Calculated properties

Q: What does r2SCAN give for interstitial chlorine atom at a 30° Shockley partial dislocation in Ge (Fd3̄m) (Burgers vector 1/6⟨112⟩, line along ⟨110⟩, glide plane (111), core structure: glide set, with its core atoms paired along the line, one defect per 16.1 Å of line) (remark: this method missed its lab check in Si)?
A: The binding energy to the dislocation (positive = attractive) at a Fermi level 0.09 eV above the VBM is 2.11 eV and the binding energy to the dislocation (positive = attractive) at a Fermi level 0.23 eV above the VBM is 2.39 eV.

Q: What does ωB97M-V without VV10//ωB97X-D3(BJ) give for gaseous Sn(allyl)2 (name: bis(allyl)tin) (remark: not checked against measurements)?
A: The isotropic static electronic polarizability is 18.2 Å3.

Task: estimate the scalar-relativistic r2SCAN result for the fluorine–neon neutral-atom pair in isolation (Φ = V/VC, with VC the bare-nucleus Coulomb repulsion, lowest electronic state found) (remark: not checked against measurements).
Answer: φ(r = 0.3 Å) 0.222, φ(r = 0.35 Å) 0.179, φ(r = 0.4 Å) 0.144, φ(r = 0.45 Å) 0.115, φ(r = 0.5 Å) 0.0925 and φ(r = 0.6 Å) 0.0600

Task: estimate the LAK on r2SCAN geometries result for an O atom (bonded to 1 In and 3 Zn; 2.67 Å from the defect) at an O vacancy holding two H (charge 0; as two H on metals; the missing O was bonded to 1 In and 3 Zn; nearest metals Zn at 1.9 Å, Zn at 2.1 Å, In at 2.1 Å, Zn at 2.8 Å and Zn at 3.3 Å) in amorphous 3:1:1 indium-gallium-zinc oxide (remark: such values missed their lab check; a learned potential made the glass).
Answer: nuclear quadrupole coupling constant C_Q of ¹⁷O 1.90 MHz

Q: What does HSE06 on r2SCAN geometries give for an O atom (bonded to 1 In and 2 Ga; 3.51 Å from the defect) at interstitial H (charge +1; as a hydroxyl; nearest metals Ga at 2.5 Å, In at 2.7 Å, Ga at 2.9 Å, Ga at 3.2 Å and In at 3.2 Å) in amorphous In-Ga oxide (In:Ga = 3:1) (remark: such values missed their lab check; a learned potential made the glass)?
A: The nuclear quadrupole coupling constant C_Q of ¹⁷O is 5.31 MHz.

Q: What does ωB97M-V//ωB97X-D3(BJ) give for the gas-phase dissociation Se(NCO)2⁻ → Se(NCO) + NCO⁻ (remark: not checked against measurements)?
A: The 0 K dissociation energy is 1.18 eV.

Task: estimate the r2SCAN result for Pca2₁ HfO₂ with 12.5% La on cation sites, compensated by vacancies on 3.12% of O sites ((111) layer strained biaxially by 0%, random alloy modelled by a single Hf₂₈La₄O₆₂ SQS, no domain walls, long axis as 1 and polarization direction as 3, fluorite taken as the nonpolar reference) (remark: not checked against measurements).
Answer: elastic modulus C44 73 GPa, elastic modulus C55 52 GPa and elastic modulus C66 84 GPa

Q: What does HSE06 (partly with r2SCAN force constants) + T-matrix and Boltzmann transport give for the Sc_C defect in diamond (C) (charge -1, defect conc. 1E20 cm-3, w/o free-carrier scattering) (remark: the same calculation in r2SCAN missed its lab check on dopants that give free carriers; may not be converged in the phonon mesh; from a small supercell, whose images affect the defect strongly)?
A: The kL (T = 300 K, boundary scattering length 20 nm) is 61.2 W/m-K, the kL (T = 300 K, boundary scattering length 100 nm) is 158 W/m-K and the kL (T = 300 K, boundary scattering length 1000 nm) is 290 W/m-K.

Q: What does HSE06 give for the N_O defect in monoclinic HfO₂ (P2₁/c) (3-fold Hf-coordinated O site, mean distance 2.08 Å, total magnetic moment 0 μB for q = +3 and 1 μB for q = +2, metastable configuration for q = +2) (remark: one charge is never the lowest (negative U); a lower electronic state was found; such energies were too low in their lab check)?
A: The photon energy of vertical emission on electron capture at charge +3, if radiative is 0.33 eV.

Task: estimate the r2SCAN+rVV10 result for the reaction Ti-O + H2 → Ti-H + H-O of one molecule with one Ti-O bond in amorphous TiO2 (at one 1.83 Å bond picked for a low transition state, with the attacked Ti bonded to 6 O, and the leaving O to 2 Ti at an angle of 146° to the bond) (remark: a learned potential made the glass; other bonds change too; reducing the cations instead may be far more favourable; the attacked bond doesn't fully break).
Answer: ΔZPE of reaction (vs. free molecule + bare glass) 0.24 eV

Task: estimate the r2SCAN+rVV10 result for the reaction thiophene → C4H3S* + H* (by C-H scission) on bare Ru(0001) (1.01 nm² cell).
Answer: Bader charge of the reacting Ru atom at the transition state 0.09 e, Bader charge of the reacting C atom at the transition state -0.22 e and Bader charge of the reacting H atom at the transition state -0.04 e

Q: What does r2SCAN give for an O atom (bonded to 2 In, 1 Ga and 1 Zn; 2.96 Å from the defect) at an O vacancy (charge 0; the missing O was bonded to 3 In and 1 Zn; nearest metals In at 1.8 Å, In at 2.0 Å, Zn at 2.1 Å, In at 2.6 Å and Ga at 3.3 Å) in amorphous In-Ga-Zn oxide (In:Ga:Zn = 2:1:1) (remark: such values missed their lab check; a learned potential made the glass)?
A: The nuclear quadrupole coupling constant C_Q of ¹⁷O is -5.81 MHz and the electric-field-gradient (EFG) asymmetry η is 0.29.

Q: What does r2SCAN+rVV10 give for the etch step (*Si)2(*SiBr)SiBr + H2O(g) → (*Si)2SiBr(OH) + *SiHBr (H2O breaking the Si-Si dimer bond) on Si(100)-(2×1), with one Br on each dimer atom (1.18 nm² cell)?
A: The outward dipole moment of the cell at the TS relative to the unreacted surface is 0.10 e Å, the TS Hirshfeld charge (reacting O atom) is -0.18 e, the TS Hirshfeld charge (reacting H atom) is 0.03 e and the μ⊥(products adsorbed) − μ⊥(initial surface) per cell, positive toward the vacuum is 0.12 e Å.

Task: estimate the r2SCAN result for Co on Zn's site at the intrinsic stacking fault on (111) in ZnSe (F-43m) (charge 0) (remark: not checked against measurements).
Answer: segregation energy at the site closest to the fault plane (negative = bound) 0.021 eV, segregation energy at the lowest-energy site near the fault (negative = bound) 0.005 eV and change in fault energy per 1% of sites, estimated for a dilute random solid solution 0.4 mJ/m²

Q: What does HSE06 ΔSCF on r2SCAN geometries give for the Ge_Al–V_N pair in wurtzite AlN (charge +2, atom: N with 3 Al at 1.91 to 1.93 Å and 1 Ge at 1.92 Å, 1.9 Å from the defect) (remark: such values missed their lab check)?
A: The N 1s core-level shift relative to the perfect crystal is 1.33 eV.

Task: estimate the ωB97M(2)//PBE0-D3(BJ) result for the gas-phase reaction SiH2(NMe2)2 + H2O → SiH(NMe2)2(OH) + H2 (remark: not checked against measurements; the barrier from the reactants' complex may be much higher).
Answer: one-step barrier height in enthalpy at 298 K with respect to the free reactants 121.8 kJ/mol